## CH2 adsorbed on amorphous SiO2 with 4.1 OH per nm², coverage 0.69 per nm², reacted: CH3 (with H from the surface, on O)
RPBE-D3//r²SCAN+rVV10 results
remark: the same calculation in r2SCAN+rVV10 missed its lab check; one small patch, and a learned potential made the glass; the surface is metastable, as it has a lower form; other products may be lower
reactive adsorption energy relative to the gas-phase molecule (negative = exothermic): -3.92 eV